At the r2SCAN level, Pd2HfO5 in Imm2 shows a density of 7.65 g/cm³, an energy above competing phases of 173 meV/atom and a cohesive energy of 5.17 eV/atom.

At the r2SCAN+rVV10 level, IrAsS3 in P21/c shows a formation energy of -0.24 eV per atom.